DFT results

[PET-MAD-S 1.6+D3(BJ) (machine-learned potential)] NbMoReS6 in Cm, no. 8, 2D form, 1L: E_f = -0.93 eV/atom